Formula & Symmetry & System & Functional & Substitution energy E$_{sub}$ [eV] \\
\hline
orthorhombic Sc$_{3}$P & Pnma & magnesium-for-scandium substitution ($\mathrm{Mg_{Sc}}$) (3-fold site), 1 out of 24 & r2SCAN & 0.71 \\